Simulation summary

r²SCAN+rVV10 gives ordered SrSe0.5S0.5 (P4/mmm) a hole eff. mass (ab plane) of 0.81 m0 and an effective mass of holes in the c direction of 0.95 m0.
r²SCAN+rVV10 predicts that SnAg3Cl8 (C222) has an occupied Cl 3p band center relative to the Fermi level of -2.95 eV.
r²SCAN+rVV10 gives ordered MoTe0.5Se1.5 (Pm) a wavelength of the dip in reflectivity of 700 nm and a dip reflectance of 35 %.
DFT (r2SCAN) predicts that Ga2Pd2ScCa (P-3m1) has a Bader volume averaged over Ca sites of 14.6 Å³, a Bader volume averaged over Sc sites of 10.9 Å³, a Bader volume averaged over Pd sites of 25.6 Å³ and a Bader volume averaged over Ga sites of 20.1 Å³.
r²SCAN shifted to the HSE06 gap gives double perovskite NbGaCa2O6 a RI at 589 nm (5° from the c axis) of 2.09, a b-axis refractive index at 589 nm of 2.10 and an index of refraction at 589 nm approximately perpendicular to the bc-plane of 2.11.
DFT (r2SCAN) predicts that ScTmGe2O7 (C2) has an electron effective mass in a direction tilted 19 degrees from the c axis of 0.41 m0, an electron effective mass at 19° from the normal to the bc plane of 0.51 m0 and an electron effective mass along b of 0.52 m0.
DFT (r2SCAN) gives NiPrGe (Pnma) an interband ε_2 at 3 eV of 15 and an interband ε_2 at 5 eV of 9.7.
DFT (r2SCAN) gives Al7Mn5Sc (Imm2) a ρλ figure of merit along the worst transport axis of 48.3 ×10⁻¹⁶ Ω m².